DFT results

compound  symmetry  system  theory  remark  result  experimental value
GaZn2AgS4  No. 121  -  HSE06  -  calculated band gap 2.7 eV  -
Nb5Ti2  No. 12  -  r2SCAN  -  formation energy 0.0 eV/atom  -
ZrVC2  R-3m  -  r2SCAN  -  spread of the superconducting gap over the Fermi surface in r2SCAN, with any correction for spin-orbit coupling 56 %; London penetration depth without defects in r2SCAN, with any correction for spin-orbit coupling 59 nm; coherence length without defects in r2SCAN, with any correction for spin-orbit coupling 26 nm; product of λ and the phonons' mean square energy in r2SCAN, with any correction for spin-orbit coupling 1184 meV²; logarithmic mean energy of the phonons that couple 23.3 meV  -
YTlTe2  No. 166  -  Boltzmann equation in r2SCAN+rVV10  -  share of the lattice thermal conductivity that is tunnelling between modes at 300 K by the Boltzmann equation in r2SCAN 5.65 %; ratio of the best direction's lattice thermal conductivity to the worst's at 300 K by the Boltzmann equation in r2SCAN 1.12; lattice thermal conductivity in its worst direction at 300 K by the Boltzmann equation in r2SCAN 1.26 W/(m K); mean width of the phonons, as a share of their frequency, at 300 K by the Boltzmann equation in r2SCAN 2.90 %; mean lattice thermal conductivity at 300 K by the Boltzmann equation in r2SCAN 1.36 W/(m K)  -
Cu2InAlSe3S  P1  (10-1) surface  r2SCAN  -  surface energy 0.5 J/m2  -
MgZrN2  I41/amd  -  DD-r2SCANH with spin-orbit coupling  -  excess of the least direct gap over the band gap by DD-r2SCANH 0.00 eV  -
VAlLa2O6  No. 14  -  r2SCAN+U  -  volume 12 Å³/atom  -
CdRh2O4  Fd-3m  -  r2SCANh  -  calculated band gap 2.3 eV  -
InAg2BSe4  No. 82  -  HSE06 with spin-orbit coupling where it matters, at 300 K  -  density-of-states mass of the electrons in HSE06 0.13 mₑ  -
LiSiS2  No. 10  -  ensemble Monte Carlo (on r2SCAN's valleys corrected by HSE06)  with couplings borrowed from higher states  drift velocity of electrons at 100 kV/cm 1.37 10⁷ cm/s  -
GaLaSe2 (001)  No. 6  -  r2SCAN+rVV10  may be polar  surface energy 0.8 J/m2  -
TiK2O3  No. 63  -  r2SCAN+U  -  lattice thermal conductivity along a at 300 K by the Boltzmann equation in r2SCAN+U 1.09 W/(m K); lattice thermal conductivity along b at 300 K by the Boltzmann equation in r2SCAN+U 1.35 W/(m K); lattice thermal conductivity along c at 300 K by the Boltzmann equation in r2SCAN+U 4.37 W/(m K); lattice thermal conductivity in its best direction at 300 K by the Boltzmann equation in r2SCAN+U 4.37 W/(m K); free path beyond which half of the heat is carried at 300 K by the Boltzmann equation in r2SCAN+U 2.9 nm; mean lattice thermal conductivity with one isotope of each element at 300 K by the Boltzmann equation in r2SCAN+U 2.28 W/(m K)  -
zinc-blende AlP  F-43m  -  r2SCAN  -  density 2.34 g/cm³; energy above competing phases -589 meV/atom; cohesive energy 4.24 eV/atom  density = 2.4 g/cm³ (cubic, 300 K), cohesive energy = 4.29 eV per atom (zincblende)
CdI2-type RhTe2  -  -  vdW-DF3-opt2  -  formation energy -0.4 eV/atom  -
weberite-type TaY3O7  No. 20  -  r2SCAN  -  static dielectric constant 23  -
BeNi3Sc2 (11-23)  No. 166  non-spin-polarized  r2SCAN  -  work function 3.8 eV  -
Pr2SeS2  No. 62  -  HSE06  4f levels left out  calculated least direct gap 1.25 eV; calculated band gap with spin-orbit coupling 1.18 eV  -
CaCd4O5  P-6m2  temperature: 300  Boltzmann equation in PET-MAD, on a structure that the potential relaxed and DFT didn't  -  share of the heat-carrying phonons' scattering that is by four-phonon collisions at 300 K by the Boltzmann equation in a learned potential 7.7 %; free path beyond which half of the heat is carried at 300 K by the Boltzmann equation in a learned potential 60.6 nm; lattice thermal conductivity along a at 300 K by the Boltzmann equation in a learned potential 9.22 W/(m K); lattice thermal conductivity along b at 300 K by the Boltzmann equation in a learned potential 9.22 W/(m K); lattice thermal conductivity along c at 300 K by the Boltzmann equation in a learned potential 15.72 W/(m K)  -
Ni3GeS  No. 62  wavelength: 633, thickness: 10  r2SCAN+rVV10, for the best-conducting or the mean polarisation  above a zero of ε1 at 0.25 eV that is too damped to count  energy of the lowest plasmon for the best-conducting or the mean polarisation 19.93 eV  -
rock-salt YO  -  -  r2SCAN  -  density 6.32 g/cm³; energy above competing phases 233 meV/atom; cohesive energy 6.47 eV/atom; states at Fermi level 0.39 per eV per atom  -
AlScZn3O6 (11-20)  No. 160  -  r2SCAN  -  surface energy 1.3 J/m2  -
AlTi4C2  No. 63  -  r2SCAN  -  volume 13 Å³/atom  -
SrCoRuO5  P21/c  -  HSE06  -  calculated least direct gap 1.80 eV  -
SiS  Cmcm  -  r2SCAN  -  net magnetic moment 0.0 μB/atom  -